DFT results

We ran r2SCAN+rVV10 on Zn+Si co-substituted rocksalt Al0.67Sc0.33N (cation-site fractions: 4.17% Zn, 4.17% Si) (zero stress, one Al28Sc16Si2Zn2N48 special quasirandom structure (SQS)) (remark: not checked against measurements) and found that its a-axis lattice parameter is 4.218 Å.
When Ca-Si co-doped h-BN-like Al0.75Sc0.25N (2.08% Ca, 2.08% Si of cation sites), constrained to be planar (zero stress, one Al34Sc12SiCaN48 special quasirandom structure (SQS)) is calculated with r²SCAN (remark: not checked against measurements), the a-axis lattice parameter is 3.412 Å and the cell parameter c is 4.260 Å.
When layered hexagonal (held flat) AlN with Zn on 16.7% of the cation sites and Zr on 16.7% of the cation sites (clamped to the wurtzite phase's (0001) plane at -2% biaxial strain, one quasi-random Al32Zn8Zr8N48 cell) is calculated with r²SCAN (remark: not checked against measurements), the a-axis lattice parameter is 3.161 Å and the cell parameter c is 4.845 Å.
When Li-Y co-doped h-BN-like ZnO (8.33% Li, 8.33% Y of cation sites), constrained to be planar (zero stress, one Zn40Li4Y4O48 special quasirandom structure (SQS)) is calculated with GGA-PBEsol (remark: not checked against measurements), the a-axis lattice parameter is 3.445 Å and the cell parameter c is 4.539 Å.
When Sr+Zr co-substituted rocksalt AlN (cation-site fractions: 4.17% Sr, 4.17% Zr) (zero stress, one Al44Sr2Zr2N48 special quasirandom structure (SQS)) is calculated with r2SCAN+rVV10 (remark: not checked against measurements), the a-axis lattice parameter is 4.132 Å.
When Ca-Zr co-doped h-BN-like AlN (16.7% Ca, 16.7% Zr of cation sites), constrained to be planar (film constrained in plane to the (0001) net of the wurtzite phase, equibiaxial strain -2%, alloy modeled by one Al32Ca8Zr8N48 SQS) is calculated with LDA (remark: not checked against measurements), the a-axis lattice parameter is 3.219 Å and the cell parameter c is 4.692 Å.
When calcium-doped wurtzite ZnO (25% of cation sites) ((0001) layer biaxially strained by -2%, one Zn36Ca12O48 quasirandom cell, no configurational averaging) is calculated with r2SCAN+rVV10 (remark: not checked against measurements), the a-axis lattice parameter is 3.303 Å and the cell parameter c is 5.352 Å.
We ran GGA-PBEsol on Zn0.67Mg0.33O with 8.33% of anion sites occupied by S, in the layered hexagonal form held flat (zero stress, one Zn32Mg16O44S4 special quasirandom structure (SQS)) (remark: not checked against measurements) and found that its a-axis lattice parameter is 3.477 Å and its cell parameter c is 4.518 Å.
We ran r2SCAN+rVV10 on Be+Sn co-substituted rocksalt AlN (cation-site fractions: 25% Be, 25% Sn) (zero stress, one Al24Be12Sn12N48 special quasirandom structure (SQS)) (remark: not checked against measurements) and found that its a-axis lattice parameter is 4.213 Å.
We ran r2SCAN+rVV10 on TiO2 in the rutile structure with Lu on 1 of the Ti sites and F on 1 of the O sites in 16 formula units (most stable configuration found, cell and ions fully relaxed, Cm symmetry, ideal rutile axes (a ≤ b)) (remark: not checked against measurements; the rutile cell can't hold a distortion that may lower it) and found that its cell length a is 4.611 Å, its cell parameter along the b axis is 4.611 Å, its unit-cell edge length c is 2.978 Å, its V per formula unit is 31.66 Å³ and its maximum deviation from 90° of the angles between lattice vectors is 0.2 degrees.
Measurements on BAs (cubic, F-43m) at ambient pressure find a = 4.777 Å (298 K). When BAs (#216) (at a constant hydrostatic tensile stress of 2 GPa) is calculated with GGA-PBEsol, the a-axis length is 4.790 Å.
When WC (hP2, P-6m2) at ambient pressure is measured, a = 2.91 Å. We ran RPBE on WC (P-6m2) (WC-type structure, under a constant hydrostatic pressure of 8 GPa) and found that its a-axis length is 2.912 Å and its cell parameter along the c axis is 2.841 Å.
When Na and In co-doped wurtzite ZnO (16.7% and 16.7% of cation sites, respectively) (zero stress, one Zn32Na8In8O48 special quasirandom structure (SQS)) is calculated with GGA-PBEsol (remark: not checked against measurements), the a-axis lattice parameter is 3.349 Å and the cell parameter c is 5.305 Å.
We ran GGA-PBEsol on layered hexagonal ZnO doped with 33.3 cat% Mn, held flat (zero stress, one Zn32Mn16O48 special quasirandom structure (SQS)) (remark: not checked against measurements) and found that its a-axis lattice parameter is 3.473 Å and its cell parameter c is 4.460 Å.
When rock salt GaN with Zn on 25% of the cation sites and Sn on 25% of the cation sites (stress-free, one quasi-random Ga24Zn12Sn12N48 cell) is calculated with r²SCAN (remark: not checked against measurements), the a-axis lattice parameter is 4.451 Å.
When polar orthorhombic (Pca21) ZrO2 with Sn on 6.25% of the cation sites ((111) layer biaxially strained by +2%, one Zr30Sn2O64 quasirandom cell, no configurational averaging) is calculated with GGA-PBEsol (remark: not checked against measurements), the a-axis lattice parameter is 5.322 Å, the unit-cell edge b is 5.084 Å and the cell parameter c is 5.101 Å.
We ran LDA on 1 B_Mg + 1 Li_Mg in 16-formula-unit rock-salt MgO (stress-free monoclinic Cm phase, most stable ordering found, pseudocubic frame with a ≤ b ≤ c) (remark: not checked against measurements) and found that its cell length a is 4.151 Å, its cell parameter along the b axis is 4.151 Å, its unit-cell edge length c is 4.176 Å, its V per formula unit is 17.98 Å³ and its maximum deviation from 90° of the angles between lattice vectors is 0.6 degrees.
We ran LDA on Be+Ti co-substituted rocksalt GaN (cation-site fractions: 8.33% Be, 8.33% Ti) (zero stress, one Ga40Be4Ti4N48 special quasirandom structure (SQS)) (remark: not checked against measurements) and found that its a-axis lattice parameter is 4.178 Å.
When Ce-substituted wurtzite ZnO (cation-site fraction 4.17%) with compensating cation vacancies (cation-site fraction 4.17%) (zero stress, one Zn44Ce2O48 special quasirandom structure (SQS)) is calculated with r2SCAN+rVV10 (remark: not checked against measurements), the a-axis lattice parameter is 3.217 Å and the cell parameter c is 5.230 Å.
When Ca-Hf co-doped h-BN-like GaN (8.33% Ca, 8.33% Hf of cation sites), constrained to be planar (film constrained in plane to the (0001) net of the wurtzite phase, equibiaxial strain 0%, alloy modeled by one Ga40Ca4Hf4N48 SQS) is calculated with GGA-PBEsol (remark: not checked against measurements), the a-axis lattice parameter is 3.266 Å and the cell parameter c is 4.999 Å.
We ran r2SCAN+rVV10 on zinc-blende-type AlN alloyed with Be and Si at cation fractions of 25% and 25%, respectively (zero stress, one Al24Be12Si12N48 special quasirandom structure (SQS)) (remark: not checked against measurements) and found that its a-axis lattice parameter is 4.223 Å.
When Sr-site-substituted SrHfO3 in the perovskite structure (1 Cd per 8 f.u.) (relaxed to zero stress, P-4m2 symmetry, referred to the pseudocubic cell with a ≤ b ≤ c) is calculated with LDA (remark: not checked against measurements), the cell length a is 4.015 Å, the cell parameter along the b axis is 4.015 Å, the unit-cell edge length c is 4.044 Å, the V per formula unit is 65.18 Å³ and the average M–X–M angle between connected octahedra is 154.6 degrees.
When iron-doped wurtzite GaN (16.7% of cation sites) (zero stress, one Ga40Fe8N48 special quasirandom structure (SQS)) is calculated with GGA-PBEsol (remark: not checked against measurements; an electronic state is unsure), the a-axis lattice parameter is 3.188 Å and the cell parameter c is 5.187 Å.
We ran GGA-PBEsol on Al0.75Sc0.25N with 6.25% cation-site Si doping compensated by 2.08% cation-site vacancies in the layered-hexagonal (h-BN-type) phase, layers held planar (film constrained in plane to the (0001) net of the wurtzite phase, equibiaxial strain -3%, alloy modeled by one Al32Sc12Si3N48 SQS) (remark: not checked against measurements) and found that its a-axis lattice parameter is 3.122 Å and its cell parameter c is 4.668 Å.